Computed values

Formula	System	Theory	Remark	Si 2p3/2 binding energy (referenced to the vacuum level of the adsorbate-free surface, calibrated to one measured line) [eV]	Si 2p3/2 core-level shift with respect to the substrate line [eV]	Si 2p3/2 XPS shift due to initial-state effects, measured from the substrate's own peak [eV]	Relaxation contribution to the Si 2p3/2 chemical shift with respect to the substrate peak [eV]
β-Si3N4(10-10) (4.5 NH2/nm², 4.5 NH/nm²)	Si atom (bonded to 4 Cl, and to 2 N of the surface) of intact adsorbed SiCl4, at a coverage of 0.76/nm²	r2SCAN ΔSCF on r2SCAN+rVV10 geometries	its lab check passed, but had no case like this	106.88	1.32	1.51	-0.19